First-principles data

Br-atom loss on electron ionization of gaseous IrOBr4 (products: IrOBr3⁺ + Br + 2 e⁻) was studied in ωB97M-V//ωB97X-D3(BJ) (remark: not checked against measurements), where its thermochemical threshold energy at 0 K equals 10.42 eV.
Within ωB97M-V//ωB97X-D3(BJ), the process InHI2(g) + e⁻ → InI2(g) + H⁺(g) + 2e⁻ (remark: not checked against measurements) is found to have a thermochemical threshold energy at 0 K of 16.18 eV.
the gas-phase ion-pair formation e⁻ + GeCl2(NEtMe) → GeCl(NEtMe)⁺ + Cl⁻ + e⁻ was studied in r2SCAN-D4//ωB97X-D3(BJ) (remark: not checked against measurements), where its thermochemical threshold energy at 0 K equals 6.76 eV.
I-atom loss on electron ionization of gaseous CFClI2 (products: CFClI⁺ + I + 2 e⁻) was studied in B2GP-PLYP-D3(BJ)//ωB97X-D3(BJ) (remark: this method's mean absolute error is over its lab check's limit), where its thermochemical threshold energy at 0 K equals 9.67 eV.
the gas-phase dissociative ionization e⁻ + GeMe2(vinyl) → GeMe2⁺ + C2H3 + 2 e⁻ was studied in r2SCAN-D4//ωB97X-D3(BJ) (remark: not checked against measurements), where its thermochemical threshold energy at 0 K equals 10.20 eV.
the gas-phase dissociative electron attachment e⁻ + GaMe2(NHMe) → GaMe2 + NHMe⁻ was studied in B2GP-PLYP-D3(BJ)//ωB97X-D3(BJ) (remark: not checked against measurements), where its thermochemical threshold energy at 0 K equals 3.34 eV.
Within PBE0-D3(BJ)//ωB97X-D3(BJ), the gas-phase dissociative ionization e⁻ + GeMe(OH)2 → GeMe(OH) + OH⁺ + 2 e⁻ (remark: not checked against measurements) is found to have a thermochemical threshold energy at 0 K of 15.70 eV.
the F-loss channel forming AsFBr⁻ in DEA to gaseous AsF2Br was studied in r2SCAN-D4//ωB97X-D3(BJ) (remark: not checked against measurements; a ground state's spin is unsure), where its thermochemical threshold energy at 0 K equals 3.27 eV.
Within PBE0-D3(BJ)//ωB97X-D3(BJ), the process SO2Cl2(g) + e⁻ → SOCl2(g) + O⁺(g) + 2e⁻ (remark: not checked against measurements) is found to have a thermochemical threshold energy at 0 K of 17.81 eV.
Within PBE0-D3(BJ)//ωB97X-D3(BJ), the gas-phase dissociative electron attachment e⁻ + Zr(OMe)4 → Zr(OMe)3⁻ + OCH3 (remark: not checked against measurements) is found to have a thermochemical threshold energy at 0 K of 4.44 eV.
the gas-phase dissociative electron attachment e⁻ + BCl(NEtMe) → B(NEtMe) + Cl⁻ was studied in r2SCAN-D4//ωB97X-D3(BJ) (remark: not checked against measurements), where its thermochemical threshold energy at 0 K equals 0.57 eV.
the gas-phase dissociative ionization e⁻ + PH2(OEt) → PH2⁺ + OEt + 2 e⁻ was studied in B2GP-PLYP-D3(BJ)//ωB97X-D3(BJ) (remark: not checked against measurements; a structure keeps a stray imaginary mode), where its thermochemical threshold energy at 0 K equals 13.14 eV.
Within B2GP-PLYP-D3(BJ)//ωB97X-D3(BJ), H-atom loss on electron ionization of gaseous TeH(SiH3) (products: Te(SiH3)⁺ + H + 2 e⁻) (remark: not checked against measurements) is found to have a thermochemical threshold energy at 0 K of 11.09 eV.
the polar dissociation of an isolated PHF2 molecule to PF2⁺ and H⁻ by electron impact was studied in PBE0-D3(BJ)//ωB97X-D3(BJ) (remark: not checked against measurements), where its thermochemical threshold energy at 0 K equals 11.44 eV.
the gas-phase dissociative ionization e⁻ + GaMe(OiPr) → GaMe⁺ + OiPr + 2 e⁻ was studied in ωB97M-V//ωB97X-D3(BJ) (remark: not checked against measurements), where its thermochemical threshold energy at 0 K equals 10.09 eV.
Within r2SCAN-D4//ωB97X-D3(BJ), the gas-phase ion-pair formation e⁻ + SnHMe3 → SnHMe2⁺ + CH3⁻ + e⁻ (remark: not checked against measurements) is found to have a thermochemical threshold energy at 0 K of 9.58 eV.
Within r2SCAN-D4//ωB97X-D3(BJ), the gas-phase dissociative ionization e⁻ + InMe2(NHMe) → InMe2 + NHMe⁺ (rearranged) + 2 e⁻ (remark: not checked against measurements) is found to have a thermochemical threshold energy at 0 K of 8.87 eV.
TiF2⁻ formation through loss of neutral OH in DEA to gaseous TiF2(OH) was studied in r2SCAN-D4//ωB97X-D3(BJ) (remark: not checked against measurements), where its thermochemical threshold energy at 0 K equals 4.36 eV.
Within B2GP-PLYP-D3(BJ)//ωB97X-D3(BJ), the gas-phase dissociative ionization e⁻ + InMe2(SiMe3) → InMe(SiMe3)⁺ + CH3 + 2 e⁻ (remark: not checked against measurements) is found to have a thermochemical threshold energy at 0 K of 7.88 eV.
the gas-phase DEA channel HN3 + e⁻ → N2H⁻ (as loosely bound fragments) + N (parent molecule: hydrazoic acid) was studied in CCSD(T)//ωB97X-D3(BJ) (remark: not checked against measurements), where its thermochemical threshold energy at 0 K equals 3.10 eV.
neutral loss of OH on electron ionization of gaseous MoF5(OH) (products: MoF5⁺ + OH + 2 e⁻) was studied in r2SCAN-D4//ωB97X-D3(BJ) (remark: not checked against measurements), where its thermochemical threshold energy at 0 K equals 12.84 eV.
the gas-phase ion-pair formation e⁻ + ZnMe(SiCl3) → ZnMe⁺ + SiCl3⁻ + e⁻ was studied in B2GP-PLYP-D3(BJ)//ωB97X-D3(BJ) (remark: not checked against measurements), where its thermochemical threshold energy at 0 K equals 7.46 eV.
the process SnF2Cl2(g) + e⁻ → SnFCl2(g) + F⁺(g) + 2e⁻ was studied in CCSD(T)//ωB97X-D3(BJ) (remark: not checked against measurements), where its thermochemical threshold energy at 0 K equals 22.04 eV.
Within r2SCAN-D4//ωB97X-D3(BJ), the gas-phase dissociative electron attachment e⁻ + Si(NEt2)2 → Si(NEt2)⁻ + NEt2 (remark: not checked against measurements; a ground state's spin is unsure) is found to have a thermochemical threshold energy at 0 K of 2.87 eV.
the process MnOF2(g) + e⁻ → MnOF(g) + F⁺(g) + 2e⁻ was studied in B2GP-PLYP-D3(BJ)//ωB97X-D3(BJ) (remark: not checked against measurements; the double hybrid and the other functionals disagree; spin-contaminated), where its thermochemical threshold energy at 0 K equals 20.79 eV.
Within r2SCAN-D4//ωB97X-D3(BJ), electron-impact production of F⁺ from gaseous LiF with neutral Li and 2 free electrons in the final state (remark: not checked against measurements) is found to have a thermochemical threshold energy at 0 K of 23.26 eV.
the gas-phase ion-pair formation e⁻ + TaCl4(acac) → TaCl3(acac)⁺ + Cl⁻ + e⁻ (acac: acetylacetonato) was studied in ωB97M-V//ωB97X-D3(BJ) (remark: not checked against measurements), where its thermochemical threshold energy at 0 K equals 6.41 eV.
the gas-phase dissociative ionization e⁻ + pyridine → C5H4N⁺ (SMILES [c]1ccncc1) + H + 2 e⁻ was studied in r2SCAN-D4//ωB97X-D3(BJ), where its thermochemical threshold energy at 0 K equals 12.90 eV.
the gas-phase dissociative electron attachment e⁻ + CF3CH2 → CF3 + CH2⁻ (parent molecule: 2,2,2-trifluoroethyl radical) was studied in ωB97M-V//ωB97X-D3(BJ) (remark: not checked against measurements), where its thermochemical threshold energy at 0 K equals 3.99 eV.
Within ωB97M-V//ωB97X-D3(BJ), the O-loss channel forming MoOClBr⁻ in DEA to gaseous MoO2ClBr (remark: not checked against measurements; unsure, as CCSD(T) disagrees) is found to have a thermochemical threshold energy at 0 K of 3.47 eV.
Within ωB97M-V//ωB97X-D3(BJ), the gas-phase dissociative electron attachment e⁻ + B(OiPr)3 → B(OiPr)2 + OiPr⁻ (remark: not checked against measurements) is found to have a thermochemical threshold energy at 0 K of 4.18 eV.
the gas-phase ion-pair formation e⁻ + Ge(allyl)Cl3 → Ge(allyl)Cl2⁺ + Cl⁻ + e⁻ was studied in PBE0-D3(BJ)//ωB97X-D3(BJ) (remark: not checked against measurements), where its thermochemical threshold energy at 0 K equals 7.90 eV.